Computed values

* InGaZnO4 in a low-density amorphous state at 5.24 g/cm³, O atom (bonded to 1 In and 2 Ga; 3.85 Å from the defect) at an O vacancy (charge 0; the missing O was bonded to 2 Ga and 2 Zn; nearest metals Ga at 1.5 Å, Ga at 1.6 Å, Zn at 2.5 Å, Zn at 3.3 Å and Zn at 3.6 Å): r2SCAN (remark: such values missed their lab check; a learned potential made the glass) quadrupole coupling C_Q of ¹⁷O 4.88 MHz, field-gradient asymmetry η 0.27
* α-cristobalite SiO2(101) with 4.9 single silanols per nm², gain peak (mostly the antisymmetric Si-O stretch of O bonded to two Si) in the infrared difference spectrum (after less before, reacting groups only, field normal to the surface, 20 cm-1 line width) of the step O-SiH2I* + H2O → O-SiH2(OH)* + HI (earlier: SiH2I2 binds at O-H and loses I as HI), 1.6 nm² cell: r2SCAN+rVV10 (remark: such values missed their lab check in r2SCAN+rVV10; the product may have lower forms) harmonic wavenumber 1188 cm-1
* the reaction CH3NH* → CH3N* + H* on Si-terminated TiSi(210) (axes b < c < a): harmonic transition-state theory on RPBE//rev-vdW-DF2 log10 of the forward rate constant in s⁻¹ (200 °C) 4.5, log10 of the forward rate constant in s⁻¹ (300 °C) 6.1, log10 of the forward rate constant in s⁻¹ (400 °C) 7.1, log10 of the backward rate constant in s⁻¹ (300 °C, per site at unit coverages) 2.4
* HfO2 [Pca21, no. 29], Ti-for-Hf substitution (Ti_Hf), M_tot = 1 μ_B at q = +1, M_tot = 0 μ_B at q = 0: HISS (remark: the same atoms are lower as another defect; such values missed their lab check) vertical emission energy if radiative (electron capture at charge +1) 4.51 eV, vertical photoionization energy (hole release from charge +1) 2.45 eV
* P replacing In near the interface of HfO2 on In-terminated InP(001), 3.6 Å into the InP from interface 1, the upper cation-terminated (001) face of InP against HfO2, at a site bonded to 4 P: TASK (remark: one site in one model; includes a wider rearrangement of the stack; its depth differs with its charge; the same calculation in HSE06 missed its lab check) effective correlation energy U (charge +1) -0.24 eV
* H-precovered Mo(110) (8.0 × 10¹⁴ H cm⁻²): H2* → 2 H*, periodic surface cell of 1.12 square nanometres: harmonic transition-state theory on r2SCAN+rVV10//rev-vdW-DF2 (remark: the same calculation in rev-vdW-DF2 missed its lab check on clean surfaces' barriers; it may split as it lands) log10 of the forward rate constant in s⁻¹ (200 °C) 13.0, log10 of the forward rate constant in s⁻¹ (300 °C) 13.1, log10 of the forward rate constant in s⁻¹ (400 °C) 13.1
* diamond cubic Si [Fd-3m], Be on Si's site, charge -1, spin 1/2, about C3v symmetry, nucleus: Si with 4 Si at 2.36 to 2.38 Å, 5.77 Å from the atom with the most spin, mean of 3 alike: HSE06 (remark: probably depends on the cell's size) net spin on the atom (in its Voronoi cell) 0.033 electrons, net s spin on the atom (in its PAW sphere) 0.002 electrons, net p spin on the atom (in its PAW sphere) 0.015 electrons, net d spin on the atom (in its PAW sphere) 0.001 electrons
* gas-phase SiHCl3 + Al(CH3)3 ligand-exchange product complex before dissociation into SiHCl2CH3 and Al(CH3)2Cl, total electron spin 0: ωB97X-D3(BJ) Si-Cl distance (bond that the reaction breaks) 3.42 Å, Si-Cl Mayer bond order (bond that the reaction breaks) 0.06, Al-C distance (bond that the reaction breaks) 3.97 Å, Al-C Mayer bond order (bond that the reaction breaks) 0.00, Si-C distance (bond that the reaction forms) 1.84 Å, Si-C Mayer bond order (bond that the reaction forms) 1.17
* scission of surface-bound Al(CH3)2F into surface-bound Al(CH3)F and CH3 on Ru(0001): r2SCAN+rVV10//rev-vdW-DF2 (remark: the same calculation in rev-vdW-DF2 missed its lab check; no saddle, as the path falls straight to the products; a reactant or product has no intact minimum) energy of the proposed path's top relative to the gas-phase reactant -2.55 eV
* P42/nmc-phase HfO2 with 6.25% Si on the cation sublattice, dopants filling neighbouring cation planes one by one, the planes normal to the b axis of the polar phase, Hf30Si2O64 cell at its equilibrium lattice parameters: LDA (remark: the same calculation in r2SCAN+rVV10 missed its lab check; functionals disagree widely) mean static permittivity (at fixed strain) 35.4, lowest principal static permittivity (at fixed strain) 23.8, middle principal static permittivity (at fixed strain) 36.1, highest principal static permittivity (at fixed strain) 46.4
* Ir [Fm-3m], Cl trapped at a vacancy, vacancies in equilibrium, under 1 bar each of HCl and H2, if no compound forms: PBEsol on rescaled r2SCAN geometries (remark: not checked against measurements) log10 of the solubility in Cl atoms per host atom (100 °C) -72.2, log10 of the solubility in Cl atoms per host atom (400 °C) -41.8, log10 of the solubility in Cl atoms per host atom (800 °C) -27.6
* gas-phase reaction NbCl4(hmds) → NbCl4 + hmds, hmds: bis(trimethylsilyl)amido: a collision-limit estimate on ωB97M-V//PBE0-D3(BJ) (remark: not checked against measurements) log10 of an upper bound on the high-pressure rate constant in s⁻¹ (200 °C) -10.6, log10 of an upper bound on the high-pressure rate constant in s⁻¹ (300 °C) -5.0, log10 of an upper bound on the high-pressure rate constant in s⁻¹ (400 °C) -1.1